Task: estimate the r2SCAN result for MgAgAl (Pnma).
Answer: interband part of Im ε(ω) at a photon energy of 0.5 eV 59, interband part of Im ε(ω) at a photon energy of 0.75 eV 61, interband part of Im ε(ω) at a photon energy of 1 eV 44, interband part of Im ε(ω) at a photon energy of 1.25 eV 31, interband part of Im ε(ω) at a photon energy of 1.5 eV 22 and interband part of Im ε(ω) at a photon energy of 2 eV 23

Q: What does r2SCAN+rVV10 give for RbTl2UBr8 (P2/m)?
A: The mean atomic volume is 37.4 Å³/atom.

Task: estimate the r2SCAN result for Sr2Cu2Sn3 (Cmcm).
Answer: n(Cu 3d) per atom summed over filled states 9.8, EF-referenced center of mass of the occupied Cu 3d partial DOS -2.64 eV, n(Sn 5s) per atom summed over filled states 1.6, EF-referenced center of mass of the occupied Sn 5s partial DOS -7.23 eV, n(Sn 5p) per atom summed over filled states 3.4 and EF-referenced center of mass of the occupied Sn 5p partial DOS -2.10 eV

Task: estimate the r2SCAN+rVV10 result for BaSrCdAsP (Cmc21).
Answer: splitting of the top two valence bands 0.10 eV

Q: What does r2SCAN give for SrPtIrO6 (P312)?
A: The magnetic moment is 0.00 μB/atom.

Task: estimate the r2SCAN result for Sc5Cu2Al4 (Pbam).
Answer: minimum Cu–Al interatomic distance 2.66 Å, minimum Sc–Cu interatomic distance 2.66 Å and minimum Sc–Al interatomic distance 2.95 Å

Q: What does r2SCAN give for LuNi2Ge2 (I4/mmm)?
A: The electronic DOS at the Fermi energy is 0.59 per eV per atom.

Q: What does r2SCAN give for C4H9CaCl2N3O11 (P-1)?
A: The r2SCAN-calculated gap in the absence of spin-orbit effects is 4.05 eV.

Q: What does r2SCAN give for Hf2TiAgC (P4/mmm)?
A: The n(Hf 5d) per atom summed over filled states is 3.0, the EF-referenced center of mass of the occupied Hf 5d partial DOS is -2.33 eV, the n(Ti 3d) per atom summed over filled states is 2.8, the EF-referenced center of mass of the occupied Ti 3d partial DOS is -1.79 eV, the n(Ag 4d) per atom summed over filled states is 9.6 and the EF-referenced center of mass of the occupied Ag 4d partial DOS is -4.95 eV.

Task: estimate the r2SCAN result for LuNiAl4 (Cmcm).
Answer: avg. Bader vol. (Lu) 15.4 Å^3, avg. Bader vol. (Ni) 27.6 Å^3 and avg. Bader vol. (Al) 14.0 Å^3

Task: estimate the r2SCAN result for MnRhPtZn (F-43m).
Answer: mean atomic volume 14.0 Å³/atom

Q: What does r2SCAN + SOC give for Tl2Ba2S3 (C2/m)?
A: The r2SCAN gap with SOC is 1.53 eV.